Compound  Symmetry  System  Functional  Remark  Result
Pd₅Ni  #123  -  GGA-PBEsol  -  near-Fermi-level density of states (DOS, window half-width ≈ 0.2 eV) 1.749 states/eV per atom; DOS spin polarization near EF -37.93 %; maximum spin magnetic moment on a single atom 0.915 μB
ZrMo₂O₈  #12  substitutional Ta on the Mo site, substituted fraction x = 1/8  HLE16  -  net μ_spin per cell 0.999 μB; maximum spin magnetic moment on a single atom 0.845 μB
TiCoAl₅  #123  neutral Co on the Al site (11-fold site), pure-element reservoirs, 28-atom supercell  r2SCAN-L  doubtful: it includes the strain energy of another functional's geometry  formation enthalpy 0.7 eV
In6GaP5As2  Cm  Te substituting for As (site 1 of 2), 1 in 6  HSE  -  calculated largest gap near EF 0.815 eV; calculated energy gap between occupied and unoccupied states 0.000 eV